compound; space group; case; method; remark; result
bare (110)-oriented Mo; -; "band of the C-H stretch of CH3 bonded to Mo and Si (the lower in wavenumber of 2 such; 2 modes per cell) at the reacting site after the step SiMe3(NMe2) → SiMe3* + NMe2*, cell area 1.1 nm²"; rev-vdW-DF2; "such values missed their lab check in r2SCAN+rVV10; the product may have lower forms"; intensity-weighted average harmonic wavenumber 2529 cm-1
Pd-doped Σ11 (113)[1-10] symmetric tilt grain boundary in fcc Ir; -; solute coverage of one atom per 0.86 nm²; GGA-PBEsol; only its sign in r2SCAN was checked against measurements; solute-induced change in the work of separation per solute atom in the Rice-Wang model, lowest-energy site on either fracture surface (negative = embrittling) -0.70 eV
amorphous-phase Ga2O3; -; "Ga atom (bonded to 4 O; to 5 O without the defect; 2.49 Å from the defect) at an O vacancy (charge +2; the missing O was bonded to 3 Ga; nearest metals Ga at 1.6 Å, Ga at 2.5 Å, Ga at 2.7 Å, Ga at 3.2 Å and Ga at 3.3 Å)"; LAK on r²SCAN geometries; "such values missed their lab check; a learned potential made the glass"; ⁷¹Ga C_Q -17.8 MHz
the gas-phase ligand exchange RuOF4 + SiH2Cl2 → RuH(O)F3 + SiHCl2F; -; -; ωB97X-D3(BJ); a species has a lower, rearranged form; "reaction entropy change ΔS at 298 K and a pressure of 1 bar 20.1 J/(mol K); ΔZPE_rxn 1.1 kJ/mol"
fourth transition state in the aqueous cleavage of the Si-O bond of Si(OH)F2-OSi(OH)3 (a cluster model of SiO2) by two HF; -; "3 further explicit waters, etchant at 1 mol/L, its parts already together, associative path; at this point: H transfer"; ωB97M-V/SMD//B3LYP-D4; -; "Wiberg bond order (WBO) of the silicon–oxygen bond to the leaving group 0.43; central Si atomic charge (IAO) 1.99 e; intrinsic atomic orbital (IAO) charge of the departing oxygen -0.93 e"
Au; Fm-3m; Ag migration by the vacancy mechanism, on Au's site, paired with a vacancy of Au; r²SCAN; -; "Q_Bader(Ag), lowest-energy state 0.31 e; m_Ag, lowest-energy state 0 μB; ΔV_rel (ground state) -7.0 Å³; nearest silver-gold separation in the lowest-energy state 2.90 Å"
hydroxylated bixbyite Y2O3(111), with 3.1 bridging OH per nm²; -; "surface Y atom (bonded to 5 O, and to O of the adsorbate; 1.5 Å below the adsorbate-free surface's top heavy atom; one of 2 alike) beside reacted acetic acid (split into C2H3O2 (on Y) and H (on O)), coverage 0.52 per nm²"; r²SCAN on r²SCAN+rVV10 geometries; other products may be lower; "Bader atomic charge q(Y) in the electronic ground state 2.23 e; Bader charge on core-ionised Y, counting the hole's positive charge 2.55 e"
amorphous gallium-zinc oxide (1:1 Ga:Zn); -; "O atom (neighbours Ga at 1.85 Å (which has 4 O), Ga at 1.86 Å (5 O), Zn at 2.00 Å (4 O); 1.65 Å from the defect) at an O vacancy (charge +2; the missing O was bonded to 2 Ga and 1 Zn; nearest metals Zn at 1.8 Å, Ga at 2.0 Å, Ga at 2.4 Å, Ga at 3.0 Å and Zn at 3.2 Å), broadened by 1 eV, energy scale aligned to the experimental peak of ZnO"; r²SCAN with half a core hole; "not checked against measurements; a learned potential made the glass"; "O K-edge XAS peak cross-section (1st of 3 peaks) 1.23 Mb; σ_abs at O K-edge peak 2 of 3 1.02 Mb; O K-edge NEXAFS cross section at the 3rd of 3 maxima 0.68 Mb"